{"formula": "germanium-I", "case": "pair made of an In substitutional and a S substitutional, at the measured lattice, charge 0, spin 1/2, about C3v symmetry, nucleus: Ge with 4 Ge at 2.45 Å, 6.1 Å from the atom with the most spin, mean of 6 alike", "xc": "DD-PBE0 on HSE06 geometries", "remark": "the cell is far too small for this state; sensitive to the k-mesh", "spin-up minus spin-down electron count in the atom's Voronoi cell [electrons]": 0.013}
{"formula": "a-Ta2O5 (4.7 OH/nm²)", "case": "C atom (in C6H17HfN2O; bonded to 3 H and N; one of 2 alike) of the adsorbed product of the step O-Hf(NEtMe)3* + H2O → O-Hf(NEtMe)2(OH)* + HNEtMe (earlier: Hf(NEtMe)4 binds at O-H and loses NEtMe as HNEtMe), coverage 0.79 per nm²", "xc": "HSE06 ΔSCF on r2SCAN+rVV10 geometries", "remark": "its lab check passed, but had no case like this; one small patch, and a learned potential made the glass; the surface is metastable, as it has a lower form; the product may have lower forms", "binding energy Eb of the carbon 1s level with respect to the vacuum level of the surface without adsorbates (calibrated to one measured line) [eV]": 290.08}
{"formula": "free-standing wurtzite (P6_3mc) AlN(0001) slab with 2 cation layers", "case": "2×2 cell, with 3 × (OH⁻ added on the positive face and H⁺ added on the negative face) per 33 Å² cell", "xc": "PBEsol on r2SCAN+rVV10 geometries", "remark": "not checked against measurements; it may have no barrier to the lower form; sensitive to the arrangement of H; only metastable", "vacuum level difference between the polar faces (positive minus negative) [eV]": 2.09}
{"formula": "hydroxylated α-Al2O3(0001) (15.3 bridging OH/nm²)", "case": "band of the bend of OH bonded to two Al (the 3rd highest in wavenumber of 3 such; one mode per cell) at the reacting site after the step O-SiMe3* + Al2Me6 → O-Al2Me5* + SiMe4 (earlier: SiMe3(NMe2) binds at O-H and loses NMe2 as HNMe2), 1.4 nm² cell", "xc": "rev-vdW-DF2", "remark": "not checked against measurements; the product may have lower forms; less sure, as it couples to atoms that were held", "IR intensity per cell with the field normal to the surface [km/mol]": 23}
{"formula": "diffusion of the pair of substitutional As and a vacancy on Si sites along the Σ11 (113)[1-10] symmetric tilt grain boundary in fluorite CoSi2", "xc": "PBEsol", "remark": "not checked against measurements; a lower path may exist", "migration energy barrier in the [1-10] direction [eV]": 2.04, "migration energy barrier in the [33-2] direction [eV]": 2.48, "lowest-direction migration energy relative to bulk [eV]": 0.28, "migration barrier in the easiest direction minus the bulk's, plus the segregation energy [eV]": -1.50}
{"formula": "amorphous oxide with a metal composition of In:Ga:Zn = 2:1:1", "case": "O atom (neighbours Zn at 1.94 Å (which has 4 O), In at 2.06 Å (2 O), In at 2.10 Å (6 O); 3.34 Å from the defect) at an O vacancy holding one H (charge 0; as H on metal; the missing O was bonded to 1 In, 1 Ga and 1 Zn; nearest metals Ga at 1.7 Å, Zn at 1.9 Å, In at 2.5 Å, In at 3.7 Å and In at 3.9 Å)", "xc": "LAK on r2SCAN geometries", "remark": "a learned potential made the glass; it may ionize in a larger cell; this form is never the stable one in HSE06", "s-like net spin within the atom's PAW radius [electrons]": 0.006, "p-projected spin density integrated over the atomic PAW sphere [electrons]": 0.060}
{"formula": "trigonal diniobium nitride (Nb2N)", "sg": "P-31m, #162", "case": "vacancy-mediated La diffusion, on Nb's site, paired with a vacancy of Nb, rich limits set by the pure elements or spontaneous vacancies, ignoring other compounds", "xc": "optB86b-vdW on r2SCAN geometries", "remark": "the same calculation in r2SCAN missed its lab check; diffusion in real samples may be far faster", "activation energy of diffusion with equilibrium vacancies, Nb-rich [eV]": 5.82, "activation energy of diffusion with equilibrium vacancies, N-rich [eV]": 4.25}
{"formula": "α-cristobalite SiO2(101) with 4.9 single silanols per nm²", "case": "reaction O-GeH3* + O3 → O-GeH2(OOOH)* (oxidant's insertion; following O-H* + Ge2H6 → O-GeH3* + GeH4; the grafted Ge is bonded to one O of the surface; GeH3 = germyl), 1.63 nm² cell", "xc": "ωB97M-V//r2SCAN+rVV10", "remark": "not checked against measurements", "E_ads of the unreacted molecule (negative = bound) [eV]": -0.29, "energy change on going from the separated reactants to the product [eV]": -3.32, "reaction energy relative to the separated reactants, product at the best site found [eV]": -3.56}
{"formula": "wet chemical oxidation of the Ge-Si bond in SiGe (cluster model Ge(SiH3)2(OH)-SiH3) by ClO⁻ in water", "case": "3 further explicit waters, etchant at 1 mol/L, multistep oxidation", "xc": "LC-ωPBE-D3(BJ)/SMD//B3LYP-D4", "remark": "this method missed its lab check; only the oxidant's O transfer was searched, and its Cl transfer may be much faster; ωB97M-V's barriers for Ge and SiGe are far above those from measured etch rates", "Gibbs free energy barrier at 25 °C (largest rise from the reactants or any preceding minimum) [kJ mol⁻¹]": 58.2, "common logarithm of the transition-state theory (TST) rate per bond per second in 1 molar etchant at 25 °C": 2.6}
{"formula": "HCl/GaAs(110) (2.2 molecules nm⁻² adsorbed on the clean surface)", "case": "1.35 nm² cell", "xc": "r2SCAN+rVV10", "average Bader charge on added Cl atoms coordinated to 1 Ga [e]": -0.62, "average Cl–Ga bond length of added Cl bonded to 1 Ga [Å]": 2.185}
{"formula": "wurtzite GaN", "sg": "P63mc", "case": "interstitial Ag, charge +2, spin 1/2, about Cs symmetry, nucleus: Ga with 4 N at 1.85 to 2.11 Å, 1 Ag at 2.35 Å and 3 Ga at 2.58 to 2.67 Å, part of the defect, 3.54 Å from the atom with the most spin", "xc": "HSE06", "remark": "the isotropic part lacks core polarization", "principal value of A(⁶⁹Ga) closest to zero [MHz]": 12.9, "gallium-69 hyperfine parameter along the principal axis of second-strongest coupling [MHz]": 13.6, "largest-magnitude principal value of the ⁶⁹Ga hyperfine tensor [MHz]": 15.2}
{"formula": "dual cation-doped m-Hf0.5Zr0.5O2 (P21/c) with La on 12.5% and Ti on 6.25% of cation sites and charge-compensating vacancies on 3.12% of O sites", "case": "stress-free, one quasi-random Hf13Zr13La4Ti2O62 cell", "xc": "r2SCAN", "mean static dielectric constant at fixed strain": 22.4, "minimum principal value of the static relative permittivity tensor at fixed strain": 18.3, "middle principal static relative permittivity at fixed strain": 23.9, "highest principal static relative permittivity at constant strain": 24.9}
{"formula": "P-4m2 GaAlAs2 with 6.8×10²⁰ Zn atoms/cm³ occupying 6.25% of the Ga positions", "case": "ordered alloy, periodic array of neutral dopants, at the undoped r2SCAN lattice, no spin-orbit coupling", "xc": "LAK on r2SCAN geometries", "remark": "the same calculation in HSE06 missed its lab check", "increase in the optical gap ΔEg,opt [eV]": 0.210, "hole optical effective mass [m0]": 0.509, "bare free-carrier plasmon energy [eV]": 1.36}
{"formula": "amorphous Ga-Zn-O with Ga:Zn = 5:1", "case": "O atom (bonded to 1 Ga and 2 Zn; 3.47 Å from the defect) at interstitial H (charge -1; as a hydroxyl; nearest metals Ga at 2.5 Å, Ga at 2.8 Å, Ga at 2.8 Å, Ga at 2.8 Å and Zn at 3.2 Å)", "xc": "LAK on r2SCAN geometries", "remark": "such values missed their lab check; a learned potential made the glass; metals trap two of the electrons", "nuclear quadrupole coupling constant C_Q of ¹⁷O [MHz]": 4.59}
{"formula": "Pca2₁ ZrO2 with 6.25% Er on cation sites, compensated by vacancies on 1.56% of O sites", "case": "(001) film at 0% biaxial strain, one quasi-random Zr30Er2O63 cell, uniform polarization reversal with oxygen crossing the cation planes, through Pbcm", "xc": "r2SCAN", "remark": "not checked against measurements", "ferroelectric switching barrier [meV per formula unit]": 148.2, "reaction energy of polarization switching, E_final − E_initial, without dopant rearrangement [meV per formula unit]": 2.4, "Ps = ΔP/2 along the c axis [μC/cm2]": 67.8}
{"formula": "aqueous equilibrium [Cu(C3H4N2)2]⁺ + C3H4N2 ⇌ [Cu(C3H4N2)3]⁺", "case": "ligand, in any protonation state: imidazole", "xc": "PBE0-D3(BJ)/SMD//B3LYP-D4 with 12 explicit outer waters", "remark": "the same calculation in ωB97M-V/SMD missed its lab check; the method's mean absolute error on like measurements is 3.3 log units", "base-10 logarithm of the binding constant K at 25 °C": 0.9}